First-principles data

* initially bare Si0.5Ge0.5(100), with buckled dimers (p(2×2)), after adsorbing 4.9 F per nm², removal of one surface atom as SiF3(g), 1.23 nm² cell: rev-vdW-DF2//r2SCAN+rVV10 (remark: not checked against measurements; a rebuilt layer, which a real surface needn't reach; an upper bound; one random arrangement of the alloy) removal energy (at the easiest site found, with any ligands taken from the surface) 2.78 eV
* WSi2, (1 1 -1)-oriented surface, C11b structure, unreconstructed, vicinal to (110), second lowest-energy edge termination in PBEsol at midway chemical potentials, whose least coordinated atom is Si with 5 neighbours, stoichiometric: LDA on rescaled PBEsol geometries (remark: not checked against measurements) surface energy 2.8 J/m2
* cubic In2O3, diffusion of O-site N via O vacancies, path: the lowest for long-range travel, charge +1: hybrid DFT (HSE06) (remark: not checked against measurements) migration barrier 1.62 eV
* Co (P63/mmc), freestanding 0.79-nm-thick (0001)-oriented thin film, 4 atomic layers, 300 K, current along [11-20]: r2SCAN on rescaled PBEsol geometries (remark: not checked against measurements; a lower magnetic state may have been missed) ballistic conductance per width 10.7 G₀/nm, ballistic conductance per cross-sectional area 1.03 ×10¹⁵ S/m², ratio to the bulk's ballistic conductance per area 0.975, ratio to the bulk's conductivity (at the same constant relaxation time) 1.17, share of the ballistic conductance in the majority spin channel 56 %
* the reaction HCOO* → HCO* + O* on Mo(110): optB88-vdW//rev-vdW-DF2 (remark: the same calculation in rev-vdW-DF2 missed its lab check) activation barrier from the adsorbed reactant 0.19 eV
* cleavage of the CoO–H bond in gas-phase Co(O)H: ωB97M-V//ωB97X-D3(BJ) (remark: not checked against measurements) bond dissociation energy at 0 K 2.42 eV
* NiAl (Pm-3m), vacancy-mediated migration of Ta, on Ni's site, paired with a vacancy of Ni: PBEsol on r2SCAN geometries (remark: not checked against measurements; an upper bound; activation energies built on it missed their lab check) migration barrier (in all three dimensions) 2.66 eV, top of the highest hop in which the guest moves (above the lowest guest-vacancy pair) 1.57 eV
* Al3Ti (I4/mmm), atomic site-swapping disorder, D022 structure, long-range order parameter 0.00, where 1 is ordered and 0 random: LDA on PBEsol geometries (remark: a cell changed shape, which a film might not allow) density of states at the Fermi level 0.65 states/(eV atom), energy above the perfect crystal 0.218 eV/atom
* CHCHO adsorbed on Pt(111): optB88-vdW//rev-vdW-DF2 (remark: the same calculation in rev-vdW-DF2 missed its lab check) formation energy (against CH4(g), H2O(g) and H2(g)) 2.46 eV
* the gas-phase dissociative electron attachment e⁻ + WOI → WI + O⁻: ωB97M-V//ωB97X-D3(BJ) (remark: not checked against measurements) thermochemical threshold energy at 0 K 5.91 eV
* a-InGaZnO4 cooled at a rate of 270 × 10¹² K/s, O atom (bonded to 4 Zn; 3.24 Å from the defect) at an O vacancy (charge +2; the missing O was bonded to 1 In, 1 Ga and 1 Zn; nearest metals Zn at 1.7 Å, In at 2.1 Å, Ga at 2.9 Å, Zn at 3.2 Å and Zn at 3.5 Å): DFT (r2SCAN) (remark: such values missed their lab check; a learned potential made the glass; includes a lasting rearrangement of the glass) quadrupole coupling C_Q of ¹⁷O -1.73 MHz, field-gradient asymmetry η 0.87
* Mo atom inserted into amorphous La2O3, charge +4, Fermi level at mid-gap, mean over cells' lowest sites: DD-PBE0 on r2SCAN geometries (remark: not checked against measurements; a learned potential made the glass; the glass settled further in some cells; this method may prefer other sites) solution energy (against a free Mo atom) -5.99 eV
* HfC (Fm-3m): RPBE on rescaled r2SCAN geometries formation energy -1.0 eV/atom [experiment: formation enthalpy -219 kJ/mol (NaCl type)]
* Si–N bond cleavage by aqueous HF2⁻ in the silicon nitride cluster model Si(NHSiH3)2(NH2)-NH2, 3 further explicit waters, etchant at 1 mol/L, an alternative to the lowest path found, associative path: r2SCAN-D4/SMD//B3LYP-D4 (remark: this method missed its lab check; ωB97M-V's Si-N barriers are far below those from measured etch rates) Gibbs energy barrier at 25 °C (largest rise from the reactants or any minimum reached first) 30.5 kJ/mol
* rutile TiO2 (P42/mnm), Si on O's site: r2SCAN with HSE06 band edges zero phonon line (hole capture at charge +3) 3.22 eV, relaxation energy (hole capture at charge +3) 0.61 eV, mean phonon energy (hole capture at charge +3) 85 meV, lower bound on the Huang Rhys factor (hole capture at charge +3) 7.2, classical barrier to nonradiative capture (hole capture at charge +3) 2.77 eV, emission width at 300 K (hole capture at charge +3) 0.56 eV
* hydroxylated monoclinic HfO2(-111), with 2.3 terminal OH and 2.3 bridging OH per nm², C atom (bonded to O and W, and to O of the surface) of intact adsorbed W(CO)6, coverage 0.76 per nm²: r2SCAN on r2SCAN+rVV10 geometries (remark: a bond of the surface opens; less sure, as electrons probably drifted into a level that the hole pulls down) Bader charge of C (with the core hole, counting its charge) 0.36 e, adsorbate's gain of Bader electrons with the core hole (which overstates the charge transfer) 0.70